Computed values

Fr2SiCl6 [Fm-3m] by r2SCAN+rVV10 -> formation energy -1.85 eV per atom
PdBiPo [P213] by r2SCAN+rVV10 -> formation energy -0.27 eV per atom
CaCr2B6 [Immm] by r2SCAN meta-GGA -> formation energy -0.44 eV per atom
bismuth(III) iodide [Imm2] by r2SCAN+rVV10 -> formation energy -0.45 eV per atom [measured: BiI3 (R-3): formation enthalpy = -150 kJ/mol (298 K)]
cadmium gallium telluride [I-42m] by r2SCAN+rVV10 -> formation energy -0.43 eV per atom
Hg6CdSb [I4/mmm] by r2SCAN meta-GGA -> formation energy 0.04 eV per atom
delafossite-type copper tantalum nitride by r2SCAN meta-GGA -> formation energy -0.70 eV per atom
Pb2GeS4 [C2/c] by r2SCAN+rVV10 -> formation energy -0.49 eV per atom
K2Pd(CN)4 [P21/c] by HSE06 hybrid DFT -> formation energy -0.14 eV per atom
K2Mg3SiP4 [C222] by HSE06 hybrid DFT -> formation energy -0.63 eV per atom
LiRhSi4 [I4/mcm] by r2SCAN meta-GGA -> formation energy -0.28 eV per atom
α-divanadium pentoxide [Pmmn] by r2SCAN+rVV10 -> formation energy -2.49 eV per atom [measured: formation enthalpy = -1600 kJ/mol (298 K)]